DFT results

ZB AlN containing 16.7% magnesium and 16.7% titanium (cation basis) (σ = 0, single SQS configuration, Al₃₂Mg₈Ti₈N₄₈) was studied in PBEsol (remark: not checked against measurements), where its lattice constant a equals 4.461 Å. Within r2SCAN+rVV10, TiO₂:Al,F (rutile, 1 Al_Ti + 1 F_O in 16 f.u.) (most stable ordering identified (Cm), optimized at zero stress, undistorted rutile axes labeled so that a ≤ b) (remark: not checked against measurements) is found to have a lattice constant a of 4.577 Å, a lattice constant b of 4.577 Å, a lattice constant c of 2.946 Å, a volume per formula unit of 30.86 Å³ and a largest deviation of a cell angle from 90° of 0.4 degrees. layered hexagonal Al₀.₇₅Sc₀.₂₅N doped with 8.33 cat% B, held flat (in-plane lattice fixed to that of wurtzite (0001) at 0% biaxial strain, one Al₃₂Sc₁₂B₄N₄₈ special quasirandom structure) was studied in PBEsol (remark: not checked against measurements), where its lattice constant a equals 3.211 Å and its lattice constant c equals 4.530 Å. Within r2SCAN, polar orthorhombic Hf₀.₅Zr₀.₅O₂ (space group Pca2₁) ((111) epitaxial film, +1% biaxial strain, alloy modeled by one Hf₁₆Zr₁₆O₆₄ SQS) (remark: not checked against measurements) is found to have a lattice constant a of 5.290 Å, a lattice constant b of 5.072 Å and a lattice constant c of 5.094 Å. Within r2SCAN+rVV10, scandium-doped wurtzite AlN (16.7% of cation sites) ((0001) epitaxial film, +2% biaxial strain, alloy modeled by one Al₄₀Sc₈N₄₈ SQS) (remark: not checked against measurements) is found to have a lattice constant a of 3.244 Å and a lattice constant c of 4.902 Å. Within r2SCAN+rVV10, AlN, layered hexagonal, buckling suppressed by constraint, cation-site dopants Zn (12.5%) and Hf (12.5%) (σ = 0, single SQS configuration, Al₃₆Zn₆Hf₆N₄₈) (remark: not checked against measurements) is found to have a lattice constant a of 3.362 Å and a lattice constant c of 4.293 Å. Within LDA, rock-salt MgO with 5 Be for Mg in 16 formula units (lowest arrangement found, stress-free, space group P1, pseudocubic axes a ≤ b ≤ c) (remark: not checked against measurements; the rock-salt cell is probably only metastable) is found to have a lattice constant a of 4.103 Å, a lattice constant b of 4.103 Å, a lattice constant c of 4.150 Å, a volume per formula unit of 17.43 Å³ and a largest deviation of a cell angle from 90° of 2.1 degrees. rock salt GaN with Zn on 16.7% of the cation sites and Ta on 8.33% of the cation sites (stress-free, one quasi-random Ga36Zn8Ta4N48 cell) was studied in PBEsol (remark: not checked against measurements), where its lattice constant a equals 4.267 Å.